Calculated properties

r2SCAN+D3(BJ) gives monoclinic As4Se4Br3Cl (Cm) a ⟨d⟩ from the As site to its 6 NNs of 2.699 Å.